Q: What does r2SCAN meta-GGA give for NaBa2Nb5O15 (space group P4bm) (remark: has imaginary modes)?
A: The most imaginary phonon frequency is -79 cm-1 and the highest phonon frequency is 937 cm-1.

Q: What does r2SCAN meta-GGA give for Sr$_{4}$Al$_{6}$MoO$_{16}$ (space group I$\bar{4}$m2, No. 119) (remark: has imaginary modes)?
A: The most imaginary phonon frequency is -43 cm-1, the highest phonon frequency is 997 cm-1 and the highest longitudinal phonon frequency at gamma is 986 cm-1.